Simulation summary

Within HSE06 hybrid DFT, a (110) slab of Cu5Pd4 (space group No. 139) (5.7 Å film) (remark: doubtful: it includes the strain energy of another functional's geometry) is found to have a surface energy γ of 1.35 J m-2.

Within HSE06 hybrid DFT, the (110) surface of RhNi3Al4 (space group P4/mmm) (4.1 Å film) (remark: doubtful: it includes the strain energy of another functional's geometry) is found to have a surface energy γ of 1.89 J m-2.

A (100) slab of PdRhAs (space group No. 129) (3.9 Å film) was studied in HSE06 hybrid DFT (remark: doubtful: it includes the strain energy of another functional's geometry), where its surface energy γ equals 1.30 J m-2.

The (110) surface of Ta2Co2AlSb (space group I-42d) (6.1 Å film) was studied in HSE06 hybrid DFT (remark: doubtful: it includes the strain energy of another functional's geometry), where its surface energy γ equals 2.60 J m-2.

The (001) surface of Mn2CuAs2O8 (space group P-1) (18.5 Å film) was studied in HSE06 hybrid DFT (remark: doubtful: it includes the strain energy of another functional's geometry), where its surface energy γ equals 0.33 J m-2.

A (0001) slab of Pd6Y2B (space group No. 166) (9.3 Å film) was studied in HSE12s (remark: doubtful: it includes the strain energy of another functional's geometry), where its surface energy γ equals 1.31 J m-2.

Within HSE06 hybrid DFT, a (010) slab of Rb5H3Cl2 (space group No. 12) (8.7 Å film) (remark: doubtful: the cells may differ in a second way, such as a distortion that only some of them made, so their differences needn't come from the stated change) is found to have a surface energy γ of 0.19 J m-2.

A (10-10) slab of Ga2ZnPd2Y (space group No. 164) (11.0 Å film) was studied in optPBE-vdW (remark: doubtful: it includes the strain energy of another functional's geometry), where its surface energy γ equals 1.43 J m-2.

A (100) slab of Al2IrTi (space group No. 119) (5.8 Å film) was studied in PET-OMAD-S (machine-learned potential), where its surface energy γ equals 1.85 J m-2.

The (001) surface of SrPdSi (space group P213) (13.0 Å film) was studied in HSE06 hybrid DFT (remark: doubtful: it includes the strain energy of another functional's geometry), where its surface energy γ equals 1.10 J m-2.

Within PET-OMat-S (machine-learned potential), the (010) surface of IrNi5 (space group Cm) (3.8 Å film) is found to have a surface energy γ of 2.43 J m-2.

Within GAM, the (110) surface of TiNbRu2 (space group P4/mmm) (8.6 Å film) (remark: doubtful: it includes the strain energy of another functional's geometry) is found to have a surface energy γ of 2.69 J m-2.

Within BEEF-vdW, a (110) slab of MoTa3 (space group No. 74) (7.9 Å film) (remark: doubtful: it includes the strain energy of another functional's geometry) is found to have a surface energy γ of 2.93 J m-2.

Within MACE-MPA-0 (machine-learned potential), a (100) slab of CaBe2Ge2-type Ni2CeAs2 (4.2 Å film) is found to have a surface energy γ of 0.84 J m-2.

The (001) surface of Co4GaSe8 (space group F-43m) (10.0 Å film) was studied in HSE06 hybrid DFT (remark: doubtful: it includes the strain energy of another functional's geometry), where its surface energy γ equals 0.33 J m-2.

Within MS-PBEl, a (110) slab of Rh2Cr (space group No. 139) (9.4 Å film) (remark: doubtful: it includes the strain energy of another functional's geometry) is found to have a surface energy γ of 2.71 J m-2.

A (001) slab of Ru2W (space group No. 141) (17.6 Å film) was studied in WC (remark: doubtful: it includes the strain energy of another functional's geometry), where its surface energy γ equals 3.64 J m-2.

Within EAM (force field), the (10-10) surface of FeCo4Pt (space group P6/mmm) (13.8 Å film) is found to have a surface energy γ of 2.30 J m-2.

A (100) slab of ordered Ta0.5Nb0.5N (space group No. 44) (5.8 Å film) was studied in SevenNet-l3i5 (machine-learned potential), where its surface energy γ equals 2.55 J m-2.

Within HSE12, a (11-20) slab of SnHgS (space group No. 156) (7.9 Å film) (remark: doubtful: it includes the strain energy of another functional's geometry) is found to have a surface energy γ of 0.02 J m-2.

Within HSE06 hybrid DFT, the (110) surface of MnFe3Ni2 (space group P4mm) (4.0 Å film) (remark: doubtful: it includes the strain energy of another functional's geometry) is found to have a surface energy γ of 1.79 J m-2.

A (100) slab of BiCaLi (space group No. 62) (7.7 Å film) was studied in r2SCAN+D3(BJ)-ATM, where its surface energy γ equals 0.96 J m-2.

Within BLYP, a (100) slab of Sn2AuPtSr (space group No. 129) (7.0 Å film) (remark: doubtful: it includes the strain energy of another functional's geometry) is found to have a surface energy γ of 0.48 J m-2.

Within PET-OMat-S (machine-learned potential), a (010) slab of Sn2AuCu2Ag (space group No. 63) (6.3 Å film) is found to have a surface energy γ of 0.49 J m-2.

A (100) slab of Cu2AgPSe4 (space group No. 121) (8.6 Å film) was studied in DFT-LDA (remark: doubtful: it includes the strain energy of another functional's geometry), where its surface energy γ equals 0.63 J m-2.

A (001) slab of BiUTe (space group No. 129) (8.9 Å film) was studied in r2SCAN meta-GGA (remark: doubtful: it includes the strain energy of another functional's geometry), where its surface energy γ equals 0.35 J m-2.

Within BLYP+SOC, a (10-10) slab of SnPtU (space group No. 189) (6.3 Å film) (remark: doubtful: it includes the strain energy of another functional's geometry) is found to have a surface energy γ of 0.65 J m-2.

A (010) slab of ordered Sn0.5Ge0.5Te (space group No. 8) (6.4 Å film) was studied in DFT (PBEsol), where its surface energy γ equals 0.42 J m-2.

Within AM05, a (11-20) slab of BiCdKCl6 (space group No. 149) (10.4 Å film) (remark: doubtful: it includes the strain energy of another functional's geometry) is found to have a surface energy γ of 0.20 J m-2.

Within rMS-RPBEl, a (001) slab of PtSbTe (space group No. 198) (6.5 Å film) (remark: doubtful: it includes the strain energy of another functional's geometry) is found to have a surface energy γ of 0.47 J m-2.

A (101) slab of vanadium dioxide(R) (9.5 Å film) was studied in HSE06 hybrid DFT (remark: doubtful: it includes the strain energy of another functional's geometry), where its surface energy γ equals 0.88 J m-2.

Within PET-OMat-S (machine-learned potential), a (11-20) slab of Ni2MoSi3 (space group No. 160) (3.7 Å film) is found to have a surface energy γ of 1.56 J m-2.